First-principles data

DFT (PBEsol) run on rutile cell of 16 TiO₂ formula units with 1 Ti replaced with B and 1 H inserted interstitially, most stable configuration found, cell and ions fully relaxed, P1 symmetry, ideal rutile axes (a ≤ b) (remark: not checked against measurements; the rutile cell can't hold a distortion that may lower it; undoped rutile TiO2 comes out much too soft; includes local shifts around the defects) finished: mean polar displacement of Ti along a = 0.003 Å, mean polar displacement of Ti along b = 0.037 Å, mean polar displacement of Ti along c = 0.031 Å
DFT (PBEsol) run on RP-type layered perovskite Ca₅Ti₄O₁₃, Cmc21, zero stress, ideal RP cell axes, a ≤ b (remark: not checked against measurements) finished: mean polar displacement of Ti along a = 0.022 Å, mean polar displacement of Ti along b = 0.022 Å, mean polar displacement of Ti along c = 0.000 Å
DFT (LDA) run on perovskite BaTiO3 with 2 Gd for Ba and 1 Ba vacancy in 8 formula units, lowest arrangement found, stress-free, space group P4mm, pseudocubic axes a ≤ b ≤ c (remark: not checked against measurements; functionals give different forms of the perovskite cell; includes local shifts around the defects) finished: mean polar displacement of Ti along a = 0.000 Å, mean polar displacement of Ti along b = 0.000 Å, mean polar displacement of Ti along c = 0.228 Å
r2SCAN+rVV10 run on perovskite CaTiO3 with 4 La for Ca and 4 Sc for Ti in 8 formula units, one quasi-random cell, stress-free, space group P1, pseudocubic axes a ≤ b ≤ c (remark: not checked against measurements; the perovskite cell's tilts and polarity may come from its cation order; includes local shifts around the defects) finished: mean polar displacement of Ti along a = 0.031 Å, mean polar displacement of Ti along b = 0.017 Å, mean polar displacement of Ti along c = 0.044 Å